Calculated properties

## (0001)-oriented β-Si3N4 with 6.0 NH2 and 6.0 NH surface species per nm², band of the scissor of NH2 bonded to Hf (mixed with the scissor of NH2 bonded to Hf and Si; scissor of NH2 bonded to Si; 2 modes per cell) at the reacting site before the step N-HfCl(NH2)2* + NH3 → N-Hf(NH2)3* + HCl (earlier: HfCl4 binds at N-H and loses Cl as HCl, then NH3 replaces the grafted group's Cl with NH2, releasing HCl (twice)), 1.5 nm² per periodic cell
r2SCAN+rVV10 results
remark: not checked against measurements
IIR per cell (E ⊥ surface): 43 km/mol

## amorphous Ga-Zn oxide (Ga:Zn = 1:1), Ga atom (bonded to 4 O; 3.32 Å from the defect) at an O vacancy holding one H (charge +1; as H on metal; the missing O was bonded to 2 Ga and 1 Zn; nearest metals Ga at 1.8 Å, Ga at 2.7 Å, Zn at 3.0 Å, Zn at 3.5 Å and Ga at 3.6 Å)
r²SCAN results
remark: such values missed their lab check; a learned potential made the glass
C_Q (e²qQ/h) of ⁷¹Ga: 26.7 MHz
asymmetry ηQ of the quadrupole coupling tensor: 0.67

## AlAs, pair made of H in an interstitial position and Si on the Al site (H(i)–Si(Al)), charge 0, C3v symmetry, local vibrational mode: the 2nd highest of 2, a bend or wag of H across its bond to Si, 2-fold degenerate
PBEsol at r2SCAN's lattice results
ω_harm (64-site cell, 1 k-point): 827 cm⁻¹

## HfO2(-111) (monoclinic, hydroxylated, terminal OH 2.3/nm², bridging OH 2.3/nm²), band of the antisymmetric N-C stretch of CH3 bonded to N (one mode per cell) at the reacting site after the step O-H* + SiMe2(NMe2)2 → O-SiMe2(NMe2)* + HNMe2, 1.3 nm² per periodic cell
GGA-PBEsol results
remark: the product may have lower forms
average interatomic distance in the bonds that stretch: 1.480 angstrom

## rutile TiO2 (space group P42/mnm), Os on Ti's site, charge -1, spin 1/2, about C2h symmetry, nucleus: O with 2 Ti at 1.89 to 1.95 Å and 1 Os at 2.02 Å, 2.02 Å from the atom with the most spin, mean of 2 alike
PBEsol on HSE06 geometries results
isotropic part of the ¹⁷O hyperfine tensor: -0.58 MHz
anisotropic ¹⁷O hyperfine coupling constant b (A∥ = a + 2b): -8.23 MHz
nuclear quadrupole coupling constant of ¹⁷O: -3.39 MHz
Voronoi spin population of the atom: 0.060 electrons

## CuAu-I ordered InGaAs2 (space group No. 115), In on the As site (In(As)), ordered alloy, lowest-energy configuration for each charge state
DD-r2SCAN results
remark: the spin is unsure; not checked against measurements
relaxation volume at charge +2, Fermi level at the top of the valence band: 19.8 Å³
relaxation volume for q = +2, EF at the CBM: 51.7 Å³
dE_f/dε_∥ ((001) biaxial strain, tension positive, charge state +2, EF = E_VBM): -171 meV/%
minimum strain derivative of the defect formation energy over orientations, uniaxial tension along [100] of the tetragonal cell, charge state +2, Fermi level at the VBM: -157 meV/%
formation energy change per unit tensile strain under uniaxial stress along [100] (tetragonal axes), highest value over orientations, q = +2, EF at the valence band maximum: -11 meV/%

## reaction MoHCp(CO)3* + O* → MoH(CO)3* + cyclo[CH(O)CHCHCHCH]* on Mo(110) precovered with 11.4 O per nm², slab cell with a surface area of 1.75 nm²
optB88-vdW//rev-vdW-DF2 results
remark: the same calculation in rev-vdW-DF2 missed its lab check on clean surfaces' barriers; the layer has a lower arrangement that the search missed; the barrier may be far too high, as the path may not begin at the reactant's lowest pose; only an estimate, as no saddle converged; the clean surface's cell may differ in width; the clean surface's value is doubtful
transition-state destabilization relative to the clean surface, both energies referenced to the gas (positive = less stable): 3.57 eV

## gaseous TiHF2, name: difluorohydridotitanium
binary-encounter-Bethe (BEB) theory on G0W0 levels//ωB97X-D3(BJ) results
remark: not checked against measurements
total EI cross section (70 eV): 6.11 Å²
total EI cross section (100 eV): 6.37 Å²
total EI cross section (200 eV): 5.65 Å²
total EI cross section (500 eV): 3.66 Å²
total EI cross section (1000 eV): 2.31 Å²

## SiO2(101) surface (α-cristobalite) bearing 4.9 OH/nm² as single silanols, reaction O-GaCl2* + H → O-GaCl* + HCl (ligand's removal by a hydrogen atom; following O-H* + GaCl3 → O-GaCl2* + HCl; the grafted Ga is bonded to one O and one OH of the surface), in-plane supercell area 1.63 nm²
ωB97M-V//r2SCAN+rVV10 results
remark: not checked against measurements
Ea from the adsorbed state: 0.62 eV
ΔETS with reactants at infinite separation as reference: 0.64 eV
ΔE‡_rev (adsorbed products): 1.01 eV
Ea,overall incl. desorption (largest energy increase from any state to a later one): 0.64 eV

## amorphous tin zinc oxide (Sn:Zn = 1:2 in atomic ratio) with interstitial hydrogen, 154-atom supercell, sample 2, EF at the CBM, referenced to ½H2
r²SCAN results
remark: a learned potential made the glass; not checked against measurements; corrected for the glass's own relaxation
site-minimum formation energy, charge +1: -1.30 eV

## CH3CH2I on Cl-precovered Rh(111) (6.0 Cl/nm²), slab cell with a surface area of 1.01 nm²
RPBE//rev-vdW-DF2 results
remark: the same calculation in rev-vdW-DF2 missed its lab check on clean surfaces
Ead (negative = bound): 0.04 eV
ΔΔE_ads vs. clean surface (positive = weaker binding): 0.35 eV

## wet-etch cleavage of the Ge–O bond of Ge(GeH3)2(OH)–OGeH3 (Ge native-oxide cluster model) by OH⁻(aq), 1 M etchant, 3 more waters treated explicitly, associative channel
ωB97M-V/SMD//B3LYP-D4 results
remark: this method missed its lab check
E_elec(RC) rel. to isolated reactants: -58.3 kJ mol⁻¹
ΔE_elec of TS1 (Ge–O formation, H transfer) vs. separated reactants: -26.8 kJ mol⁻¹
electronic energy of the intermediate adduct with respect to the isolated reactants: -55.5 kJ mol⁻¹
electronic energy of the second transition state (Ge–O bond breaking) with respect to the isolated reactants: -43.1 kJ mol⁻¹
E_elec(PC) rel. to isolated reactants: -56.9 kJ mol⁻¹

## amorphous gallium zinc oxide with an atomic Ga:Zn ratio of 2:1, H atom (neighbours Zn at 1.75 Å (which has 2 O), Ga at 1.82 Å (4 O), Zn at 2.19 Å (4 O); nearest O at 2.32 and 2.37 Å) at an O vacancy with one H 2.3 Å away (charge -1; as H on metal; the missing O was bonded to 2 Ga and 1 Zn; the metals nearest to the vacant site are Zn at 1.2 Å, Ga at 1.7 Å, Ga at 2.5 Å, Ga at 3.0 Å and Ga at 3.1 Å)
LAK on r2SCAN geometries results
remark: such values missed their lab check, which had only other elements; a learned potential made the glass; metals trap two of the electrons
electric quadrupole coupling constant C_Q of the ²H nucleus: 0.037 MHz
asymmetry ηQ of the quadrupole coupling tensor: 0.62

## tetragonal perovskite PbTiO3, Be on the Ti site (Be(Ti))
DD-RSH-CAM results
shortest Be–O bond length, q = 0: 1.52 angstrom
Be dopant offset from the lattice site at q = 0: 1.21 angstrom
shortest Be–O bond length, q = -2: 1.52 angstrom
Be dopant offset from the lattice site at q = -2: 0.88 angstrom

## amorphous indium gallium zinc oxide with an atomic ratio of In:Ga:Zn = 3:1:2, Zn atom (bonded to 4 O; 3.62 Å from the defect) at interstitial H (charge -1; as H on metal; nearest metals Ga at 1.7 Å, In at 1.9 Å, In at 2.3 Å, Zn at 3.2 Å and Ga at 3.5 Å)
HSE06 on r2SCAN geometries results
remark: such values missed their lab check; a learned potential made the glass; usually not the lowest form at this charge
⁶⁷Zn quadrupolar coupling constant C_Q: -15.5 MHz

## TaSi2 (space group No. 180), Pd on the Si site (Pd(Si)), rich limits from the elemental reference phases or the onset of spontaneous vacancy formation, neglecting secondary compound phases
PBEsol on r2SCAN geometries results
remark: not checked against measurements
Pd impurity formation energy in the Ta-rich limit, referenced to bulk Pd: -0.11 eV
Pd impurity formation energy in the Si-rich limit, referenced to bulk Pd: 0.76 eV

## pre-reactive complex of the gas-phase protonolysis reaction MoOCl3 + (CH3)2NNH2 -> MoO(CH3N(CH3)NH)Cl2 + HCl, total electron spin 1/2
ωB97X-D3(BJ) results
d(Mo–Cl) for the bond broken by the reaction: 2.31 angstrom
Mayer bond order of the Mo–Cl bond broken in the reaction: 0.92
d(H–N) for the bond broken by the reaction: 1.02 angstrom
Mayer bond order of the H–N bond broken in the reaction: 0.97
Mo-N bond distance (bond that forms during the reaction): 2.29 angstrom
molybdenum-nitrogen bond order from Mayer analysis for the bond that the reaction forms: 0.44

## the reactant complex of the gas-phase protolysis Ru(CH3O)F4 + CH3OH → Ru(CH3O)2F3 + HF, quartet
r2SCAN-D4//ωB97X-D3(BJ) results
remark: not checked against measurements
enthalpy at 298 K with respect to the infinitely separated reactants: -132.1 kJ mol⁻¹

## AlN, Ag on the Al site (Ag(Al)), charge 0, spin 1, about C1 symmetry, nucleus: Al with 4 N at 1.88 to 1.90 Å, 4.6 Å from the atom with the most spin
PBEsol on HSE06 geometries results
remark: the isotropic part lacks core polarization
isotropic ²⁷Al HFCC: -6.25 MHz
²⁷Al dipolar hyperfine coupling b (A∥ = a_iso + 2b): 0.31 MHz

## pristine Ti(0001), Cl atom (bonded to 3 Ti of the surface; one of 2 alike) of reacted HfCl4 (split into Cl2Hf (on Ti) and 2 × Cl (on Ti)), θ = 0.84 nm⁻²
r2SCAN+rVV10 results
remark: other products may be lower
d_min(Cl_ads–Ti_surf): 2.48 angstrom
maximum Cl–Ti bond distance to the substrate: 2.55 angstrom
height above the topmost non-hydrogen atom of the adsorbate-free surface: 1.8 angstrom

## bixbyite In2O3 (space group No. 206), N on the O site (N(O)), spin-polarized, total moment 0 μB at charge state +5 and 1 μB at charge state +4
HSE results
remark: it has rearranged away from the named sites; an unsure charge correction; the same atoms are lower as another defect
mass-weighted structural difference ΔQ = (Σ mi ΔR_i²)^½ between charge states +5 and +4: 3.60 amu^½ Å
ΔR_max between charge states +5 and +4: 0.24 angstrom

## transfer of one hydrogen atom from NH3* to the surface, leaving NH2*, on NiAl(110) (Al/Ni-terminated, 6.4 preadsorbed NH/nm²), slab cell with a surface area of 0.94 nm²
optB88-vdW//rev-vdW-DF2 results
remark: not checked against measurements; the surface itself rearranges
ΔEr (each adsorbed species calculated separately): -0.13 eV

## Zn2SnO4 (P4122) with Ti on 12.5% of the Sn sites (1.5×10²¹ cm⁻³), periodic array of neutral dopants, at the undoped r2SCAN lattice, no spin-orbit coupling
r²SCAN results
remark: not checked against measurements; other states lie between the host-like edges
theoretical gap between occupied and unoccupied bands of the doped supercell at the sampled k-points: 2.113 eV

## H loss from W(CH3)6* to give W(CH2)(CH3)5* and H* on the Si-terminated (112) facet of tetragonal-phase WSi2 already carrying 6.4 Cl adatoms per nm², slab cell with a surface area of 1.24 nm²
harmonic transition-state theory on r2SCAN+rVV10//rev-vdW-DF2 results
remark: the same calculation in rev-vdW-DF2 missed its lab check on clean surfaces' barriers; the surface itself rearranges; an adsorbed state may be short-lived; only a state on top of the layer, and a chemisorbed one may have been missed; the layer has a lower arrangement that the search missed; the layer rearranges into a higher form than its reference, and a lower one may exist; may include a further rebuilding of the surface; only an estimate, as no saddle converged; may be too fast, as any rise to the separated fragments isn't counted
log10 of the forward rate constant in s⁻¹ at 200 °C: 0.7
log10 of the forward rate constant in s⁻¹ at 300 °C: 2.5
log10 of the forward rate constant in s⁻¹ at 400 °C: 3.8